Simulation summary

When the 90° Shockley partial in cubic indium arsenide in F-43m (Burgers vector 1/6⟨112⟩, line along ⟨110⟩, glide plane (111), core structure: glide set, with the double-period reconstruction, dipole array with cores 21 Å apart) is calculated with r2SCAN (remark: the same calculation in HSE06 missed its lab check; a filled level lies in the conduction band, which a lone core would probably empty), the energy of the highest occupied state above the bulk valence band maximum, taken over both cores, for a bulk band gap of 0.08 eV is 0.22 eV and the E_LUMO − E_VBM(bulk), lowest over both cores (bulk Eg = 0.08 eV) is 0.37 eV. When the reaction TiI4* + AlCl3* → AlCl3I* + TiI3* on the Al-terminated Al3Ti(110) surface is calculated with rev-vdW-DF2 (remark: this method puts whole depositions too far uphill), the reaction energy with each species adsorbed separately is 0.76 eV. We ran r2SCAN+rVV10 + harmonic transition-state theory on rescaled rev-vdW-DF2 geometries and vibrations on B diffusing outward at the Cu(111) surface (absorbed B (up to 2.15 Å deep) to adsorbed, each in its lowest-energy site, 2.0 atoms/nm²) (remark: not checked against measurements) and found that its log₁₀[k(200 °C)/s⁻¹] is 3.1, its log₁₀[k(300 °C)/s⁻¹] is 4.9 and its log₁₀[k(400 °C)/s⁻¹] is 6.1. We ran LDA on wurtzite AlN with 16.7% Gd on the cation sublattice (stress-free, single Al40Gd8N48 special quasirandom structure, collective polarization reversal through the hexagonal-BN-like intermediate) (remark: the same calculation in r2SCAN+rVV10 missed its lab check; real films switch at far lower fields) and found that its intrinsic coercive field for forward switching, from the steepest slope of the energy path is 29.3 MV/cm and its intrinsic coercive field from the maximum slope of the switching path, backward is 28.5 MV/cm. When tetrakis(tert-butoxo)hafnium adsorbed on hydroxylated monoclinic ZrO2(-111), with 4.5 bridging OH per nm² (1.33 nm² cell) is calculated with r2SCAN+rVV10 (remark: not checked against measurements; includes a rearrangement of the surface), the non-dissociative adsorption energy (negative if bound) is -2.63 eV. When H interstitial in amorphous In-Ga-Zn-O (In:Ga:Zn = 10:1:1) (177-atom supercell, sample 5, EF at the CBM, referenced to ½H2) is calculated with r2SCAN (remark: a learned potential made the glass; not checked against measurements; includes a lasting rearrangement of the glass), the defect formation energy at the lowest-energy site (q = -1, OH beside two trapped electrons) is 0.50 eV. We ran HSE06 on S interstitial inside the layer of free-standing monolayer 2H-MoS2 (remark: the same atoms are lower as another defect; such values missed their lab check) and found that its double acceptor level (-/2-) above Ev is 2.54 eV, its double acceptor level (-/2-) below Ec is -0.32 eV and its defect level ε(-1/-2) with respect to the vacuum level is -3.83 eV. We ran B2GP-PLYP-D3(BJ)//ωB97X-D3(BJ) on the gas-phase ion-pair formation e⁻ + GaMe2Cl → GaMe2⁺ + Cl⁻ + e⁻ (remark: not checked against measurements) and found that its reaction threshold energy from thermochemistry at 0 K is 7.07 eV. When the reaction Zn* + 2 F* + 2 N2H4(g) → Zn vacancy + ZnF2(N2H4)2(g) at a top Zn atom (originally bonded to 4 F and 1 O) on fluorinated wurtzite ZnO(10-10) with 11.9 F/nm² (1.34 nm² supercell) is calculated with r2SCAN+rVV10 (remark: not checked against measurements; the surface is metastable, as it has a lower form), the overall reaction energy, normalised to the number of atoms removed is 0.51 eV. We ran rev-vdW-DF2 on r2SCAN+rVV10 geometries on one N2 molecule in a-Ta2O5 (remark: not checked against measurements; a learned potential made the glass) and found that its insertion energy at the most favorable site (from the gas phase, negative when bound, median across 5 cells) is 0.24 eV. When the gas-phase dissociative ionization e⁻ + Si(NMe2)3(NEtMe) → Si(NMe2)2(NEtMe)⁺ + NMe2 + 2 e⁻ is calculated with r2SCAN-D4//ωB97X-D3(BJ) (remark: not checked against measurements), the reaction threshold energy from thermochemistry at 0 K is 8.79 eV. We ran r2SCAN on an O atom (bonded to 1 In and 3 Zn; 2.96 Å from the defect) at an O vacancy holding one H (charge -1; as H on metal; the missing O was bonded to 1 In and 3 Zn; nearest metals Zn at 1.5 Å, Zn at 1.7 Å, Zn at 1.8 Å, Zn at 2.6 Å and Zn at 2.9 Å) in amorphous indium-zinc oxide (1:3 In:Zn) (remark: not checked against measurements; a learned potential made the glass; metals trap two of the electrons, and in HSE06 such forms are almost never as stable as charge +1; without the cell's charged background, about 0.2 eV higher per unit of positive charge; with the core hole its sign may differ) and found that its ΔEB(O 1s, initial state) with respect to the pristine-film O average is 0.03 eV and its O 1s binding energy shift in the initial-state approximation, relative to the same atom without the defect is 0.06 eV.